DD-RSH-CAM predicts that Li_Mg in cubic magnesium oxide [Fm-3m] has a Δr(Li) from the lattice site, q = +1 of 0.37 Å.